Simulation summary

compound  symmetry  case  functional  remark  result
(10-10) surface of AlN with one NH2 group bonded to each outermost aluminum and one hydrogen atom to each outermost nitrogen  -  band of the rock of CH3 bonded to N (mixed with the rock of CH3 bonded to C; the lower in wavenumber of 2 such; 4 modes per cell) at the reacting site after the step N-H* + Hf(NEtMe)4 → N-Hf(NEtMe)3* + HNEtMe, 0.9 nm² cell  DFT-PBEsol  the product may have lower forms  harmonic wavenumber (intensity-weighted mean) 1075 cm-1
indium zinc oxide (amorphous, 1 In per 3 Zn)  -  Zn atom (bonded to 4 O; 3.03 Å from the defect) at an O vacancy holding one H (charge -1; as H on metal; the missing O was bonded to 1 In and 3 Zn; nearest metals Zn at 1.9 Å, Zn at 2.1 Å, Zn at 2.1 Å, In at 2.2 Å and Zn at 3.1 Å)  HSE06 on r2SCAN geometries  such values missed their lab check; a learned potential made the glass; it may ionize in a larger cell; metals trap two of the electrons, and in HSE06 such forms are almost never as stable as charge +1  quadrupole coupling C_Q of ⁶⁷Zn 38.1 MHz
hydroxylated α-Al2O3(1-102) (4.1 terminal OH/nm², 4.1 bridging OH/nm²)  -  surface Al atom (bonded to 5 O, and to Br of the adsorbate; 1.6 Å below the adsorbate-free surface's top heavy atom) beside reacted HBr (split into Br (on Al) and H (on O)), coverage 0.82 per nm²  PBEsol ΔSCF on r2SCAN+rVV10 geometries  its lab check passed, but had no case like this; other products may be lower  core-level Al 2p3/2 binding-energy shift (relative to the substrate's own line) 0.34 eV
zinc-blende InP  F-43m  C on P's site next to P on In's site, charge +1, C3v symmetry, local vibrational mode: the 8th highest of 8 found about its light atoms, 2-fold degenerate, in a phonon gap  DFT-r2SCAN  its lab check passed, but had no case like this; further local modes may be missing  harmonic wavenumber 204 cm-1; harmonic wavenumber (¹³C in place of ¹²C at the defect's C) 204 cm-1
the reaction (CH3)2NNH2* → CH3N(CH2)NH2* + H* on Ir(111) precovered with 1.9 (MeCp) per nm²  -  1.61 nm² cell  optB88-vdW//rev-vdW-DF2  the same calculation in rev-vdW-DF2 missed its lab check on clean surfaces' barriers; the clean surface's cell may differ in width  energy of the transition state less that on the clean surface, both relative to the gas 0.52 eV
H2* → 2 H* on the (112) facet of tetragonal WSi2, Si-terminated and precovered with 9.6 N per nm²  -  1.24 nm² cell  RPBE//rev-vdW-DF2  the surface itself rearranges; the layer rearranges into a lower form than its reference; the layer has a lower arrangement that the search missed; counts from the reactant's rearranged layer; the top may be too high, as its layer is in a higher form than the reactant's; may include a further rebuilding of the surface  activation barrier from the adsorbed reactant 1.56 eV
periodic bulk crystal of PdCl2  Pnnm  etch reaction PdCl2(s) + 2 CF3COOH(g) → Pd(CF3COO)2(g) + 2 HCl(g)  RPBE//r2SCAN+rVV10  only r2SCAN+rVV10 has a lab check's verdict  overall reaction energy per atom removed 1.44 eV
clean (100) surface of TiN  -  C atom (bonded to H and 2 C, and to Ti of the surface) of intact adsorbed MgCp2, coverage 0.86 per nm²  r2SCAN+rVV10  partly dissociated, with a bond stretched by over 18%  bond length C-H 1.08 Å; shortest bond length C-C 1.40 Å; longest bond length C-C 1.42 Å; bond length C-Ti (to the surface) 2.73 Å; height above the adsorbate-free surface's top heavy atom 2.5 Å